Calculated properties

Y4Ag2ZnAl intermetallic in R-3m, #166, (10-10)-oriented surface, 4.4 Å thick layer / rev-vdW-DF2 / D(E) averaged from about 0.2 eV below to about 0.2 eV above E_F: 1.087 states/eV per atom
TaCo2Ni intermetallic, thin (100)-oriented layer, thickness ~9 Å, Ir replacing the outermost Co atoms / HISS / theoretical bandgap: 0.00 eV
Cs2BaI4 in C2/m, (010) surface, 5.1 Å film / SG4 / ionization energy: 5.93 eV
Rh2Pd3 intermetallic, thin (0001)-oriented layer, slab thickness ca. 11 Å, Miller indices {111} in the underlying cubic lattice, Co substitution at the outermost Rh positions / PBEsol+SOC / magnetization M: 0.97 Bohr magnetons per atom
Fe6Co2PtNi intermetallic in P4mm, #99 / DFT-PBEsol / D(E) averaged from about 0.4 eV below to about 0.4 eV above E_F: 0.903 states/eV per atom / spin polarization around the Fermi energy: -42.95 % / maximum site-projected spin moment: 2.889 μB
BaAuAl6 intermetallic in P4/mmm, #123, Ga-on-Al substitution (Ga(Al)) (5-fold site), site fraction 1/24 / r2SCAN+SOC / energy of substitution: -0.51 eV
Hf6CoP2 (hafnium cobalt phosphide) in P31m, #157, Zr-on-Hf substitution (Zr(Hf)) (11-fold site), site fraction 1/36 / DFT-r2SCAN / lattice parameter a: 7.302 Å / c-axis lattice parameter: 3.479 Å / average bond length at the dopant site (11 nearest neighbors): 2.999 Å / relative change in volume per atom: 0.130 %
La6In2Sb (lanthanum indium antimonide) in P-62m, #189 / DFT-r2SCAN / V/N: 33.9 Å³ per atom
Hf5Te4 (hafnium telluride) in I4/m, #87, Ba-on-Hf substitution (Ba(Hf)) (12-fold site), site fraction 1/15 / DFT-r2SCAN / D(E) averaged from about 0.4 eV below to about 0.4 eV above E_F: 0.574 states/eV per atom
IrRhSn intermetallic in Pnma, #62 / vdW-DF3-opt2 / D(E) averaged from about 0.4 eV below to about 0.4 eV above E_F: 0.666 states/eV per atom
Bi5Se8 (bismuth selenide) in F-43m, #216 / DFT (LDA) / theoretical bandgap: 0.00 eV
In6TaVO8 (indium tantalum vanadium oxide) in Pmm2, #25 / vdW-DF-C09 / electron effective mass: 0.45 m_e